Calculations on thermal ALD of TiSi2 on Si-terminated C49-TiSi2(021) (axes a < c < b) from Ti(N(CH3)2)4, then Si3H8 (doses: 10 Pa for 2 s then 100 Pa for 10 s, with 5 s purges) with a mean-field microkinetic model on r²SCAN+rVV10//rev-vdW-DF2 (worse than guessing on published processes) (remark: this model missed its lab check; the model has no sink for the precursor's carbon, so any that stays limits growth; no growth of TiSi2, with solid Si3N4 favoured; that may be false, as this functional puts deposition too far uphill) yield a net per-cycle Si growth at 200 °C of 0.00 atoms/nm², a net per-cycle Ti growth at 200 °C of 0.00 atoms/nm², a net per-cycle Si growth at 300 °C of 0.00 atoms/nm², a net per-cycle Ti growth at 300 °C of 0.00 atoms/nm², a net per-cycle Si growth at 400 °C of 0.00 atoms/nm² and a net per-cycle Ti growth at 400 °C of 0.00 atoms/nm².

With ωB97M-V//ωB97X-D3(BJ), we obtain for the gas-phase dissociative ionization e⁻ + Si(NCO)2 → Si(NCO)⁺ + NCO + 2 e⁻ (remark: not checked against measurements) an E_th (thermochemical, 0 K) of 11.50 eV.

With r²SCAN ΔSCF, we obtain for an O atom (of a hydroxyl; neighbours Zn at 1.99 Å (which has 4 O), In at 2.23 Å (6 O), In at 2.35 Å (7 O); H at 0.969 Å; 0.97 Å from the defect) at interstitial H (charge -1; as a hydroxyl; nearest metals Zn at 2.3 Å, In at 2.6 Å, In at 2.7 Å, In at 3.0 Å and In at 3.0 Å) in amorphous In-Ga-Zn oxide (In:Ga:Zn = 2:1:1) (remark: a learned potential made the glass; it may ionize in a larger cell; metals trap two of the electrons, and in HSE06 such forms are almost never as stable as charge +1; without the cell's charged background, about 0.2 eV higher per unit of positive charge) an O 1s chemical shift in binding energy, referenced to the average of all O sites in the defect-free film of 1.73 eV.

Calculations on the reaction O-H* + HfCl4 → O-HfCl3* + HCl (first ligand exchange) on AlN(101̄0) surface with every top-layer Al capped by one OH and every top-layer N capped by one H (slab model with a 0.93 nm² lateral cell) with ωB97M-V//r²SCAN+rVV10 (remark: r2SCAN+rVV10 missed its lab check on barriers; a lower path may exist; other bonds change too) yield an overall activation energy, largest rise from any state to a later one, with desorption included of 1.46 eV.

With DFT (PBEsol), we obtain for the (2 1 3̄) surface plane of molybdenum disilicide (C11b structure, unreconstructed, vicinal to (110)) (remark: not checked against measurements) a surface energy σ of 2.7 J/m².

With rev-vdW-DF2, we obtain for a parallel-oriented BN bilayer during a lateral shift of its top layer from Ab Bc to Ab Ca stacking (under -4% biaxial strain, stacking listed bottom to top, anions in uppercase) (remark: the same calculation in r2SCAN+rVV10 missed its lab check; sensitive to the choice of valence shells) a width of a shear domain wall in the Frenkel–Kontorova model of 7.33 nm.

With DD-RSH-CAM, we obtain for C_{Ta} in orthorhombic tantalum(V) nitride (8f site, 6-fold N coordination, ⟨d⟩ = 2.09 Å) (remark: this method missed its lab check) an ε(+3/-1) − E_v of 1.07 eV and an E_c − ε(+3/-1) of 1.23 eV.

With PBEsol on r²SCAN geometries, we obtain for the deformation-type (intrinsic) stacking fault on (111) in a random fcc Au₀.₇₅Pt₀.₂₅ alloy (no segregation) (remark: the same calculation in r2SCAN missed its lab check) a γ_SF of 89.3 mJ/m².

Calculations on HfO₂:Ti (Pca2₁, Ti on 12.5% of cation sites) ((111) film, +2% epitaxial strain, one Hf₂₈Ti₄O₆₄ SQS supercell) with DFT (r2SCAN) (remark: not checked against measurements) yield a mean static dielectric constant at fixed strain of 33.2, a low-frequency dielectric constant along the growth direction at constant strain of 36.3, an average ion-clamped dielectric constant ε_∞ of 4.88, a low-frequency dielectric constant along [100], the long axis, at constant strain of 21.9, a strain-clamped static dielectric constant ε_bb of 35.4 and a polar-axis (c) static dielectric constant, strain-clamped of 42.4.

With rev-vdW-DF2, we obtain for the reaction Mo(CH2CHCH2)Cp(CO)2* + O* → Mo(CH2CCH2)Cp(CO)2* + OH* on Mo(321) (remark: this method puts whole depositions too far uphill) a Δ_rE for separately adsorbed species of 0.28 eV.

Calculations on an As dangling bond (backed by two Ga and one Al) near the interface of Al2O3 on As-terminated GaAs(001) (1.0 Å into the GaAs from interface 2, the lower As-terminated (001) face of GaAs against Al2O3, total charge 0, reaction: among the atoms of As• + HF, a step that breaks As-H and Al-F and forms As-H and Al-F) with r²SCAN + transition-state theory with a kT/h prefactor (remark: one path at one site in one model; a more direct path may be much lower; an end point may not be fully relaxed; more than one step, with one saddle converged; not checked against measurements) yield a log10(k_forward [s⁻¹]), ZPE included, at 125 °C of -11.7, a log10(k_forward [s⁻¹]), ZPE included, at 400 °C of -1.4, a common logarithm of the zero-point-corrected back-reaction rate in s⁻¹ at 125 °C of 2.5 and a common logarithm of the zero-point-corrected back-reaction rate in s⁻¹ at 400 °C of 7.0.

With r²SCAN+rVV10, we obtain for a slab model of the tetragonal ZrO₂ (112) surface (P42/nmc, free-standing, 12 cation layers) (clean slab, indexed to a 3.6 × 3.6 × 5.2 Å bulk cell) (remark: not checked against measurements) a mean nearest-neighbor cation–anion distance in cation layer 1 from the surface (two-face average) of 2.090 Å, a mean nearest-neighbor cation–anion distance in cation layer 2 from the surface (two-face average) of 2.116 Å, a mean nearest-neighbor cation–anion distance in cation layer 3 from the surface (two-face average) of 2.167 Å, a mean nearest-neighbor cation–anion distance in cation layer 4 from the surface (two-face average) of 2.141 Å, a mean nearest-neighbor cation–anion distance in cation layer 5 from the surface (two-face average) of 2.163 Å and a mean nearest-neighbor cation–anion distance in cation layer 6 from the surface (two-face average) of 2.155 Å.

With DFT (r2SCAN), we obtain for Cu at the [11̄0]-tilt Σ11 (113) symmetric grain boundary in fcc Rh (GB solute coverage = 1.19 atoms nm⁻²) (remark: this method missed its lab check) a segregation energy at the most stable site, relative to the most stable site in bulk Rh (negative = bound) of -0.13 eV.

Calculations on the reaction HfCl4 → HfCl3* + Cl* at a full inhibitor layer of trimethoxy(propyl)silane (bound by Si(nPr)(OMe)3 + H* → SiC5H13O2* + CH4O; 2.5 per nm²) on a-HfO₂ with a surface OH coverage of 6.7 per nm² (10 Pa gas pressure, 1.19 nm² cell) with transition-state theory on ωB97M-V//r²SCAN+rVV10 (remark: not checked against measurements; from a constrained structure, not a true saddle; one patch of a glass that a learned potential made; the top may be a constrained point on the way into the layer; with estimated vibrations) yield an Arrhenius activation energy E_a with the adsorbed state as initial state, T = 250 °C of 0.66 eV, a log10 of the surface reaction rate constant relative to the adsorbed state, k in s⁻¹, T = 250 °C of 7.1 and a log10 of the site-normalised forward rate (s⁻¹) at 250 °C, reverse step neglected of 4.1.

Calculations on an unsupported Ø 1.15 nm nanowire with [101̄0] axial orientation, made of ruthenium metal (space group P6₃/mmc) (36 atoms/cell) with RPBE on rescaled r²SCAN geometries (remark: functionals differ widely on its moments) yield a Fermi-level DOS per atom of 1.32 states/(eV atom).

Calculations on the surface reaction CH₂OH* → CHOH* + H* on the Ni-terminated δ-Ni₂Si(100) surface (axes b < a < c) with rev-vdW-DF2 yield a C-H separation at the saddle point for the dissociating bond of 1.76 Å, a ν‡ (magnitude of the imaginary frequency, fixed slab) of 545 cm-1, a Q_ads^TS (Bader, net) of -0.19 e and a ZPE(TS) − ZPE(reactant state) of -0.15 eV.

Calculations on Pca2₁ ZrO₂ with Gd on 3.12% and Ta on 3.12% of the cation sites (zero stress, one Zr₃₀GdTaO₆₄ SQS supercell, coherent switching, oxygen moving across the cation planes, Pbcm pathway) with DFT (r2SCAN) (remark: not checked against measurements) yield a polarization reversal barrier of 141.6 meV per formula unit, a ΔE between final and initial polarization states, E_final − E_initial, with dopants kept on their original sites of 0.2 meV per formula unit and a c-axis spontaneous polarization, half the polarization change on switching of 68.1 μC/cm².

With optB88-vdW//rev-vdW-DF2, we obtain for triclinic ruthenium tetraphosphide (remark: not checked against measurements) a harmonic formation enthalpy at 298 K relative to solid Ru and black P of -0.442 eV atom⁻¹.

With r²SCAN+rVV10, we obtain for single Co atom on Se-deficient freestanding monolayer 1T-HfSe₂, with a closest pair of Se atoms removed from the top and bottom surfaces (remark: this method missed its lab check; may not be converged; the empty opening is metastable) a depth of the deepest binding site below the free-atom energy (positive if bound) of 4.85 eV, a transition-state energy for penetration relative to the free atom of -3.53 eV, an E_f at the lowest-energy site (μ_Co = bulk Co) of 0.04 eV, a transition-state energy for passing through the sheet, relative to bulk Co of 1.37 eV, an energy at the most stable site relative to an adatom on the pristine sheet of -1.56 eV and an energy at the through-sheet saddle point with respect to an adatom on the defect-free sheet of -0.23 eV.

With ωB97M-V//ωB97X-D3(BJ), we obtain for the gas-phase dissociative ionization e⁻ + TiCpCl2 → TiCpCl + Cl⁺ + 2 e⁻ (remark: not checked against measurements) an E_th (thermochemical, 0 K) of 17.35 eV.

Calculations on an O atom (bonded to 2 Ga and 1 Zn at 1.81 to 1.94 Å) (the higher in coupling of 2 such) in amorphous Ga-Zn mixed oxide with a molar Ga-to-Zn ratio of 5:1 (melt-quench model no. 1, without defects) with DFT (r2SCAN) (remark: such values missed their lab check; a learned potential made the glass) yield a C_Q(¹⁷O) of 5.43 MHz and a quadrupolar asymmetry of 0.62.

Calculations on an O atom (bonded to 2 In and 1 Ga; 1.75 Å from the defect) at interstitial H (charge +1; as a hydroxyl; nearest metals In at 2.5 Å, Zn at 2.5 Å, Zn at 2.5 Å, Ga at 2.7 Å and Ga at 3.0 Å) in In-Ga-Zn oxide (amorphous, 3:1:2 metal atomic ratio) with HSE06 on r²SCAN geometries (remark: such values missed their lab check; a learned potential made the glass) yield a C_Q(¹⁷O) of 3.92 MHz.

With hybrid DFT (HSE06), we obtain for the (P_{Ge}–P_{Si}) defect complex in zincblende SiGe (ordered alloy, lowest-energy configuration for each charge state) (remark: not checked against measurements) a thermodynamic transition level ε(+1/0) relative to the valence band maximum at a hydrostatic volumetric strain of -1.5% of 0.507 eV, a thermodynamic transition level ε(+1/0) relative to the valence band maximum at a hydrostatic volumetric strain of +1.5% of 0.482 eV, a thermodynamic transition level +1/0 above the valence band edge for -2% biaxial strain on (001), in the most stable defect orientation of 0.397 eV, a thermodynamic transition level +1/0 above the valence band edge for +2% biaxial strain on (001), in the most stable defect orientation of 0.284 eV, a defect level E(+1/0) − E_v in the most stable orientation, uniaxially stressed along [110] to -1% strain of 0.400 eV and a defect level E(+1/0) − E_v in the most stable orientation, uniaxially stressed along [110] to +1% strain of 0.416 eV.

Calculations on Zr₅CdPb₃ (space group P6₃/mcm) (at the r2SCAN equilibrium geometry) with DFT (PBEsol) yield an average carrier speed at the Fermi level of 3.13 ×10⁵ m/s.